Calculated properties

With PBEsol, we obtain for Sc3Pd2Zn in No. 123 (remark: without LO-TO splitting) a maximum zone-center phonon frequency (no LO-TO splitting) of 264 cm^-1.
With BEEF-vdW, we obtain for ScAuSe2 in No. 166 a formation energy per atom of -1.04 eV per atom.
Calculations on MgHf3As4 in No. 221 with r2SCAN yield a cell volume per atom of 19.9 A^3/atom.
With PBEsol, we obtain for GaAl2As3 in No. 119 (external pressure of 2 GPa) a cell volume per atom of 22.4 A^3/atom.
Calculations on Pt3Ni2Au in No. 123 (external pressure of 7.5 GPa) with HISS yield a calculated bandgap of 0.00 eV.
Calculations on CrNi5 in P-62m with HSE06 yield a calculated bandgap of 0.00 eV.
With PET-OMAD-S (machine-learned potential), we obtain for K2LiScI2Br4 in No. 87 (-1.5% biaxial strain parallel to (110)) an energy difference ΔE with respect to the unstrained lattice of 1.612 meV/atom and an average in-plane normal stress (+ tensile, − compressive) of -0.576 GPa.
Calculations on Al2Sn2Si2O11 in No. 2 with r2SCAN+D3(BJ) yield a bulk elastic modulus of 40 GPa.
Calculations on weberite Sr2Sb2O7 ((001) in-plane biaxial strain of -2.4%, no out-of-plane cell relaxation) with PBEsol (remark: without LO-TO splitting) yield a maximum zone-center phonon frequency (no LO-TO splitting) of 807 cm^-1.
Calculations on orthorhombic Sb2S3 (+3% biaxial strain parallel to (001)) with rVV10 (remark: without LO-TO splitting) yield a maximum zone-center phonon frequency (no LO-TO splitting) of 307 cm^-1.
Calculations on CSn3 in No. 156 with PBEsol yield a formation energy per atom of 0.50 eV per atom.
With PET-OMAD-S+D3(BJ) (machine-learned potential), we obtain for In2GaAl3As6 in No. 115 a cell volume per atom of 23.8 A^3/atom.
With r2SCAN, we obtain for Ti3MoIn2 in No. 123 (remark: doubtful) a free-carrier plasma energy in the c direction of 1.618 eV and a product of resistivity and electron mean free path along the c direction of 30.72 10⁻¹⁶ Ω m².
With HSE06, we obtain for MgBe2HgTe4 in P-42m a formation energy per atom of -0.52 eV per atom.
Calculations on Au2Ga2Se3Te in R3m with rVV10 yield a near-Fermi-level density of states (DOS, window half-width ≈ 0.2 eV) of 0.415 states/eV per atom.
With PET-OMAD-S (machine-learned potential), we obtain for CaLaSbTe in No. 160 a G_H of 17.84 GPa, an aggregate Young's modulus Y (VRH) of 46.71 GPa, a c11 of 65.50 GPa, a c12 of 26.13 GPa, a c13 of 34.12 GPa and a c33 of 48.66 GPa.